First-principles data

Formula  Space group  Method  Largest linear electro-optic coefficient [pm/V]  Maximum electro-optic figure of merit n³r [pm/V]  max. EO figure of merit n³r/εr (εr parallel to the field) [pm/V]
tetragonal chalcocite (dicopper sulfide)  -  DFT-r2SCAN  0.34  13.6  1.02
TiP2S6  Fdd2  r2SCAN and r2SCAN+rVV10  9.17  171  12.6
Mg₃In₂S₆  R3  r2SCAN and r2SCAN+rVV10  2.44  23.3  2.95
Ag₂MgSnS₄  I-4  DFT-r2SCAN  3.71  52.8  6.28
ScAlCO  P63mc  DFT-r2SCAN  7.05  94.6  7.13
scandium orthotantalate (ScTaO₄)  Pnc2  DFT-r2SCAN  7.20  71.8  3.18
CdAl₄As₄Se  R3m  DFT-r2SCAN  1.74  39.9  3.79
MgAs₂  I4₁22  DFT-r2SCAN  0.43  12.4  1.00
Li₈N₂Se  I4₁md  DFT-r2SCAN  0.82  9.02  0.49
BiCuW2O8  P-1  DFT-r2SCAN  0.00  0.00  0.00
Cu2GaAlS4  I-42m  DFT-r2SCAN  0.64  11.0  1.21
InNbO4  Pnc2  DFT-r2SCAN  8.00  81.4  4.61
InGaS₃  Cmc2₁  r2SCAN and r2SCAN+rVV10  3.07  34.7  2.77
BaAg₂ZrS₄  I222  r2SCAN and r2SCAN+rVV10  6.58  109  8.34
Na₂ZnB₆O₁₁  C2/c  DFT-r2SCAN  0.00  0.00  0.00
InAl2F9  P321  DFT-r2SCAN  0.60  1.71  0.35